Simulation summary

Task: estimate the PBEsol + Boltzmann transport result for Ca$_{2}$Pt$_{2}$Cd [Immm, orthorhombic] (remark: the same calculation in r2SCAN missed its lab check).
Answer: electron-phonon resistivity at 373 K along [100] 10.9 uOhm cm, phonon-limited electrical resistivity along b at 373 K 13.6 uOhm cm, electron-phonon resistivity at 373 K along [001] 17.1 uOhm cm and ρ$_{ph}$,avg at 373 K (average over directions) 13.4 uOhm cm